Simulation summary

Within PBE, Nb2CN (Imm2) is found to have a unit-cell parameter a of 3.008 Å, a unit cell dimension b of 5.737 Å, a c of 5.213 Å, a mass density of 7.821 g/cm^3, an average nearest-neighbour interatomic distance of 2.234 Å and a min. internuclear distance of 2.231 Å. The (0 1 0) facet of monoclinic ordered Zr0.5Ti0.5N (C2/m) (4.7 Å film) was studied in PBEsol, where its surface energy γ equals 2.90 J/m^2. The point defect Si_N (site 2 of 3) in rhombohedral Sc4YN5 (R-3m) (1 in 15) was studied in LDA, where its calculated energy gap between occupied and unoccupied states equals 0.000 eV. orthorhombic RuMnP2 (Pmc2_1) was studied in MACE-MPA-0 (machine-learned potential) (remark: without LO-TO splitting), where its highest optical phonon frequency at Γ equals 367 1/cm. The (11-20) surface of Al2CTe (R3m) (9.1 Å film) was studied in HSE06, where its calculated band gap E_g equals 1.11 eV. Within PBE, a (110) surface slab of VB (vanadium monoboride) (about 8 Å thick, with Nb for the outermost V) is found to have an average nearest-neighbour interatomic distance of 2.139 Å, a vertical distance between the top and bottom atoms of 6.233 Å and a nearest-neighbour separation between a substitutional atom and the host film of 2.142 Å. NaLiTaNbO6 (R3) was studied in MACE-MPA-0 (machine-learned potential), where its Voigt–Reuss–Hill shear modulus equals 56.50 GPa, its Young's modulus E in the Hill approximation equals 142.2 GPa, its C11 equals 182.2 GPa, its C12 equals 49.24 GPa, its C13 equals 56.74 GPa and its C33 equals 195.2 GPa. The (1 0 0) facet of tetragonal Hf4N3 (I4/mmm) (9.0 Å film) was studied in r2SCAN, where its surface energy γ equals 1.71 J/m^2. Within PBE, the (0 1 0) facet of monoclinic Zn2Ba3As4 (C2/m) (6.8 Å film) is found to have a surface energy γ of 0.61 J/m^2. A free-standing 2D crystal of trigonal ordered Hf0.75Zr0.25S2 (P-3m1) (2 layers) was studied in GLLB-SC, where its direction-averaged hole mass m_h (harmonic mean) equals 0.308 mₑ. Within r2SCAN, the (1 0 0) facet of monoclinic SnIn6 (C2/m) (11.2 Å film) is found to have an electron work function of 4.02 eV. Measurements on BAs (F-43m) find a band gap of 1.82 eV (zincblende). Within PBEsol+D3(BJ), cubic BAs (F-43m) is found to have a calculated band gap E_g of 1.11 eV.